Computed values

Within SCAN+rVV10, Sc substituting for Pt (Sc_Pt) in platinum pernitride in Pa-3 (1 in 8) (remark: doubtful: it includes the strain energy of another functional's geometry) is found to have a substitution energy of -2.20 eV.
Within r²SCAN, Sr substituting for Ba (Sr_Ba) (12-fold site) in Ba2Ta2O7 in Cmcm (1 in 8) is found to have a substitution energy of -0.07 eV.